Simulation summary

bare Cu(111), ordered monolayer of the thiol C4H10S (R-SH → RS* + ½ H2, R = butyl)
functional: rev-vdW-DF2
remark: not checked against measurements; without the metal adatoms that real thiolates bind; a small difference, which magnifies errors
reaction energy per additional molecule as coverage goes from 3.64 to 4.55 nm⁻² (negative if favourable): -1.3 eV
reaction energy per additional molecule as coverage goes from 4.55 to 5.21 nm⁻² (negative if favourable): -1.3 eV